Calculated properties

am-Ga₂O₃, Ga atom (bonded to 4 O at 1.80 to 1.93 Å), pristine structure from quench run 2
functional: HSE06 on r2SCAN geometries
remark: such values missed their lab check; a learned potential made the glass
⁷¹Ga quadrupolar coupling constant C_Q: 20.2 MHz

amorphous InGaZnO₄ with a low mass density of 4.75 g cm⁻³, Ga atom (bonded to 4 O at 1.81 to 1.89 Å) (the 4th highest in coupling of 4 such), pristine structure from quench run 8
functional: HSE06 on r2SCAN geometries
remark: such values missed their lab check; a learned potential made the glass
⁷¹Ga quadrupolar coupling constant C_Q: -14.5 MHz

non-crystalline In–Ga–Zn oxide with [In]:[Ga]:[Zn] = 1:3:2, Ga atom (bonded to 4 O; 3.59 Å from the defect) at an O vacancy holding two H (charge +2; as one H on metal and a hydroxyl; the missing O was bonded to 2 In, 1 Ga and 1 Zn; nearest metals Ga at 1.7 Å, In at 2.2 Å, Zn at 2.6 Å, In at 2.7 Å and Ga at 3.7 Å)
functional: DFT (r2SCAN)
remark: such values missed their lab check; a learned potential made the glass
⁷¹Ga quadrupolar coupling constant C_Q: -19.2 MHz
quadrupolar asymmetry parameter η_Q: 0.33

amorphous In-Ga-Zn oxide (In:Ga:Zn = 4:1:1), Ga atom (with a share of the trapped electrons; neighbours O at 1.81, 1.87 and 1.93 Å; nearest metal In at 2.90 Å; 1.49 Å from the defect) at an O vacancy (charge 0; the missing O was bonded to 3 In and 1 Ga; nearest metals Ga at 1.5 Å, In at 1.8 Å, In at 2.3 Å, In at 2.8 Å and In at 3.8 Å)
functional: DFT (r2SCAN)
remark: such values missed their lab check; a learned potential made the glass
⁷¹Ga quadrupolar coupling constant C_Q: -20.7 MHz
quadrupolar asymmetry parameter η_Q: 0.73